Simulation summary

[rev-vdW-DF2] atomic O adsorbate on the Pd(111) slab, O adlayer at 15.1 at./nm² (9 at./cell), energetically preferred site of the most weakly held atom, rest of the layer still on the surface (remark: metastable, as a structure with a displaced host atom lies over 1 eV lower): lowest of the three vibrational frequencies of O (host atoms fixed) = 381 cm^-1, ν_mid(O) (middle of 3 modes, fixed host) = 381 cm^-1, O vib. freq. (fixed host, max. of 3 modes) = 427 cm^-1
[PBEsol on HSE06 geometries] o-HfO2 [Pca21], H_i–Ti_Hf complex, charge +2, spin 1/2, about C1 symmetry, nucleus: Hf with 7 O at 2.03 to 2.23 Å, 3.17 Å from the atom with the most spin (remark: hardly checked against measurements for such a metal; the electron may be partly the host's own; the isotropic part lacks core polarization): Hf-177 isotropic HFCC = -5.58 MHz, dipolar ¹⁷⁷Hf hyperfine coupling constant T (A∥ = a_iso + 2T) = -0.14 MHz
[binary-encounter-Bethe (BEB) theory on G0W0 levels//ωB97X-D3(BJ)] gaseous NbI3, name: niobium triiodide (remark: not checked against measurements): k_ion (Maxwellian electrons, k_BT = 2 eV) = 1.4e-15 m³/s, k_ion (Maxwellian electrons, k_BT = 3 eV) = 9.2e-15 m³/s, k_ion (Maxwellian electrons, k_BT = 5 eV) = 4.9e-14 m³/s, k_ion (Maxwellian electrons, k_BT = 10 eV) = 2.1e-13 m³/s
[r²SCAN on HSE06 geometries] monoclinic ZrO2, Au_Zr center, charge 0, spin 1/2, about C1 symmetry, nucleus: Au with 4 O at 1.94 to 2.01 Å, part of the defect, 3.03 Å from the atom with the most spin (remark: transition-metal guests' couplings missed their lab check; this charge is never the stable one): isotropic hyperfine parameter a for ¹⁹⁷Au = 6.24 MHz, gold-197 anisotropic hf parameter b (A∥ = a + 2b) = 0.58 MHz
[r²SCAN+rVV10] Zn/Mo co-doped zinc-blende AlN (25% Zn and 8.33% Mo, as fractions of cation sites), cell and ions relaxed to zero stress, single Al32Zn12Mo4N48 SQS cell (remark: not checked against measurements; an electronic state is unsure; a structure has almost no gap, so the k-mesh may be too coarse): relative energy (wurtzite phase = 0) = -26.0 meV per formula unit
[harmonic transition-state theory on optB88-vdW//rev-vdW-DF2] elementary step SiH4* → SiH3* + H* on the Ru(0001) surface precovered by 3.1 Me-amd nm⁻², 1.59 nm² cell, Me-amd: N,N'-dimethylacetamidinate (remark: the same calculation in rev-vdW-DF2 missed its lab check on clean surfaces' barriers; any barrier to entering the layer is left out): log10 of the reactive sticking coefficient at 300 °C, neglecting site blocking by the layer = 0.0
[PBEsol ΔSCF on HSE06 geometries] Si(001)–Si4O5N2 interface, O atom (bonded to 2 Si at 1.61 to 1.62 Å with an angle of 163°; 2.7 Å from the defect's centre; 0.6 Å into the amorphous Si4O5N2 from the interface) at a regular Si-Si bond with added O (charge 0; 0.9 Å into the Si from the interface) in a stack (remark: atoms' shifts narrowly missed their lab check; one small model of the interface): XPS binding-energy shift of O 1s from the same atom's defect-free value = 0.05 eV, initial-state term of ΔE_B(O 1s) relative to the same atom in the defect-free model = -0.15 eV, final-state contribution to the O 1s core-level shift relative to the same atom without the defect = 0.20 eV
[DD-RSH-CAM] YAG (Y3Al5O12) [Ia-3d], Rh on Al's site, on the 16a site with 6 O neighbours at a mean 1.92 Å: PL band width W(300 K) for electron capture by the +1 state = 0.71 eV
[HSE06] wurtzite ZnO, Rh_Zn center, +2 charge state, S = 1/2, symmetry close to Cs: total oxygen spin population = 0.35 electrons, total rhodium spin population = 0.63 electrons, total zinc spin population = 0.03 electrons
[r²SCAN] Al3Zr [I4/mmm], free-standing 2 nm thick (101) film, D023 structure, 41 atomic layers, both faces Al-terminated and cut 0.49 Å above the next Al layer, 300 K, current along [1-1-1] (remark: not checked against measurements): width-normalised Sharvin conductance G_Sh/W = 5.76 G₀/nm, ballistic electrical conductance divided by cross-section area = 0.223 ×10¹⁵ S/m², ballistic conductance per unit area normalised by its bulk value = 0.714, bulk-normalized conductivity (CRTA, same τ as bulk) = 0.302
[HSE06] α-quartz SiO2 [P3221], Zr on Si's site next to Zr on Si's site, net spin 1 μB at charge +1 and 0 μB at charge 0 (remark: it has rearranged away from the named sites; the pair isn't bound at some charges; one vibration describes it poorly; from an extrapolated curve; such barriers missed their lab check, and real ones can be far lower): classical barrier to hole trapping by the defect in charge state 0, from configuration-coordinate curves = 0.24 eV, E_b (Marcus), hole capture, q = 0 = 0.19 eV
[r²SCAN+rVV10] free-standing 6-cation-layer film of hexagonal P-3m1 La2O3 with (0001) faces, indexed on a 3.9 × 3.9 × 6.1 Å cell, 2×2 cell, bare, doped with 1 Si for La and 1 N for O per 53 Å² cell, dopants in the outermost cation layer (remark: this method missed its lab check; includes a lasting rearrangement of the host): Si segregation energy relative to the slab centre (negative if favourable) = -1.561 eV per Si
[PBEsol on r²SCAN geometries] an extra W atom in amorphous Ta39Al14N47, relaxed from the largest voids, mean over sites (remark: the same calculation in r2SCAN missed its lab check; a learned potential made the glass; single hops understate the barrier to diffusion): lowest single-hop migration barrier = 1.26 eV, transition-state solution energy for the easiest hop, relative to bulk tungsten = 3.33 eV
[r²SCAN with semicore states] amorphous In-Ga-Zn-O (In:Ga:Zn = 3:2:1), O atom (bonded to 2 In and 2 Zn at 1.90 to 2.42 Å), defect-free, melt-quenched sample 7 (remark: such values missed their lab check; a learned potential made the glass; the sign means little, as η is near 1): ¹⁷O quadrupole coupling C_Q (eQV_zz/h) = -2.41 MHz
[r²SCAN on HSE06 geometries] zinc-blende BN, Cr_B center, charge 0, spin 3/2, about C2v symmetry, nucleus: N with 4 B at 1.53 to 1.57 Å, 3.99 Å from the atom with the most spin, mean of 2 alike: ¹⁴N quadrupole coupling constant e²qQ/h = -0.57 MHz, integrated spin magnetization in the atom's Voronoi volume = 0.011 electrons
[HSE06] 4H-SiC [P63mc], As on Si's site next to F on C's site, 4H polytype, charge +1, spin 1/2, on the hexagonal site of Si and the quasi-cubic site of C, about C1 symmetry, nucleus: Si with 4 C at 1.88 to 1.89 Å, 2.94 Å from the atom with the most spin: integrated spin magnetization in the atom's Voronoi volume = 0.027 electrons, spin-up minus spin-down s occupation in the atom's PAW sphere = 0.004 electrons, p-orbital spin population in the atom's PAW sphere = 0.005 electrons, integrated d spin density inside the atomic PAW sphere = 0.005 electrons
[RPBE] NbSi2 (niobium silicide) [P6222], C40 phase, pure shear stress on the (11-20) plane in the [0001] direction (remark: the same calculation in r2SCAN missed its lab check; in r2SCAN an instability sets in before the peak): ideal shear strength τ_max (first peak of true stress vs. strain) = 21.0 GPa
[HSE06] Pt adatom on freestanding monolayer 1T-ZrSe2 (remark: such sites, shapes and spins missed their lab check): Bader charge on Pt (q = 0) = -0.45 e, spin magnetic moment per supercell, charge state -1 = 1 μ_B, nearest-neighbour Pt–Se distance in charge state -1 = 2.45 angstrom, height of platinum above the surface atomic plane of the 2D layer (charge state -1) = 0.31 angstrom, Bader charge on Pt (q = -1) = -0.52 e, spin magnetic moment per supercell, charge state -2 = 0.0 μ_B
[PBEsol on HSE06 geometries] cubic Y2O3 [Ia-3], Zr on Y's site next to a vacancy of O, charge 0, spin 1/2, on the Y site with 6 O at a mean 2.28 Å, about C1 symmetry, nucleus: O with 4 Y at 2.26 to 2.31 Å, 5.73 Å from the atom with the most spin: isotropic ¹⁷O hyperfine constant A_iso = -7.43 MHz, electron–nuclear dipolar coupling constant T for ¹⁷O (A∥ = A_iso + 2T) = -1.35 MHz, ¹⁷O quadrupolar coupling constant C_Q = -0.73 MHz, integrated spin magnetization in the atom's Voronoi volume = 0.028 electrons
[LAK on r²SCAN geometries] gallium zinc oxide (amorphous, 5 Ga per 1 Zn), Ga atom (bonded to 5 O; to 6 O without the defect; 3.68 Å from the defect) at an O vacancy (charge 0; the missing O was bonded to 3 Ga; nearest metals Ga at 1.5 Å, Ga at 1.5 Å, Ga at 2.4 Å, Ga at 2.9 Å and Ga at 3.3 Å) (remark: such values missed their lab check; a learned potential made the glass): ⁷¹Ga quadrupole coupling constant (C_Q) = -20.3 MHz
[PW6B95-D3(BJ)//ωB97X-D3(BJ)] the gas-phase ligand exchange MoO2Cl2 + SiF4 → MoO2ClF + SiClF3 (remark: not checked against measurements): H(TS) − H(separated reactants) at 298 K on the singlet (S = 0) surface = 99.4 kJ/mol
[DD-PBE0 on HSE06 geometries] rock-salt MgO, Pb_Mg center, charge +1, spin 1/2, about Oh symmetry, nucleus: Mg with 6 O at 2.06 to 2.16 Å, 3.06 Å from the atom with the most spin, mean of 12 alike (remark: the isotropic part lacks core polarization): ²⁵Mg isotropic hyperfine coupling constant = 0.63 MHz, b(²⁵Mg) = (A∥ − a)/2 = -0.06 MHz
[r²SCAN+rVV10] vitreous As2Se3, one CO molecule, at rest in the deepest energy well of a single cell, centered 2.67 Å from the closest atom of the undisturbed matrix, with a closest contact of 3.16 Å between C and Se (remark: a learned potential made the glass): harmonic wavenumber ν̃ of the highest-frequency guest mode in a rigid glass matrix = 2110 cm^-1, 2nd highest harmonic frequency of the guest (host atoms fixed) = 230 cm^-1, 3rd highest harmonic frequency of the guest (host atoms fixed) = 130 cm^-1, 4th highest guest harmonic frequency in the frozen-host approximation = 90 cm^-1, 5th highest guest harmonic frequency in the frozen-host approximation = 60 cm^-1, 6th highest guest harmonic frequency in the frozen-host approximation = 50 cm^-1
[DD-PBE0 on HSE06 geometries] alpha-Al2O3 [R-3c], Si_Al–C_O complex, charge 0, spin 1/2, about C1 symmetry, nucleus: Al with 5 O at 1.86 to 2.04 Å and 1 C at 2.00 Å, 2.0 Å from the atom with the most spin: ²⁷Al quadrupolar coupling constant = -11.2 MHz, integrated spin magnetization in the atom's Voronoi volume = 0.024 electrons